DFT results

DFT-PBEsol run on Cd5ZnS3Se3 (R3), substitutional arsenic impurity at the selenium site (As_Se) (site 3 of 3), 1 out of 12 (remark: doubtful: the moment doesn't fit the electron count, so bands are partly filled on this k-mesh) finished: total spin moment m_s of the cell = 0.501 μ_B, maximum local spin moment = 0.123 μ_B